Calculated properties

near-interfacial arsenic vacancy in the HfO₂/GaAs(110) system, d = 3.1 Å from interface 1 on the GaAs side, upper GaAs (110) face contacting HfO₂, 4×Ga coordination by DFT-HSE06 (remark: one site in one model; the defect moves or rebonds away from this site; this method missed its lab check) => thermodynamic charge-state transition energy (+1/-1) from the valence band top of GaAs 0.59 eV, depth of the (+1/-1) level below the GaAs conduction band minimum 0.66 eV, (+1/-1) charge transition level above the VBM of amorphous HfO₂ 4.04 eV, CTL (+1/-1) depth below the a-HfO₂ CBM 1.52 eV
P vacancy (V_P) near the heterojunction of pseudomorphic In₀.₅Ga₀.₅P with GaAs(001), 6.3 Å deep in In₀.₅Ga₀.₅P from interface 1, site coordinated by 2 Ga and 2 In by TASK (remark: one site in one model; the same calculation in HSE06 missed its lab check) => thermodynamic charge-state transition energy (+1/-1) from the valence band top of GaAs 0.75 eV
O vacancy complexed with 2 H near the Al₂O₃/As-terminated GaAs(001) heterointerface, in amorphous Al₂O₃, 1.8 Å from interface 1, where the upper (001) face of GaAs, terminated by As, meets Al₂O₃ by TASK (remark: one site in one model; one charge is only metastable; the passivant doesn't stay bonded at the defect; its depth differs with its charge; the same calculation in HSE06 missed its lab check) => thermodynamic charge-state transition energy (+2/0) from the valence band top of GaAs -2.13 eV, thermodynamic charge-state transition energy (+1/0) from the valence band top of GaAs -4.82 eV
As vacancy near the interface of pseudomorphic Al₀.₂₅Ga₀.₇₅As on GaAs(001), 0.7 Å deep in GaAs, measured from interface 1, 4-fold coordinated by Ga by TASK (remark: one site in one model; one charge is only metastable; the same calculation in HSE06 missed its lab check) => thermodynamic charge-state transition energy (+3/+2) from the valence band top of GaAs -0.07 eV, thermodynamic charge-state transition energy (+3/+1) from the valence band top of GaAs -0.23 eV, thermodynamic charge-state transition energy (+2/+1) from the valence band top of GaAs -0.40 eV